SnSSe (P2_1/m, #11), 2D form, 1 layer; PBE+D3; cleavage energy: 0.3 J/m2